Simulation summary

Formula & Symmetry & Method & Remark & Result \\
\hline
Y2Au3ZnAl4 & P-4m2 & r²SCAN & metallic, and in good metals electrons carry most of the heat & Pugh ratio (K/G) 2.62; v$_{l}$ 4.45 km s⁻¹; sound velocity v$_{T}$ (shear mode) 2.24 km s⁻¹; average speed of sound 2.51 km s⁻¹; θ$_{D}$ 279 K; minimum lattice thermal conductivity κ$_{min}$ 0.69 W/(m K) \\
GePoO$_{4}$ & No. 141 & r2SCAN shifted to the HSE06 gap+SOC & - & n$_{o}$(589 nm) 2.39; refractive index along the c axis at 589 nm 2.42 \\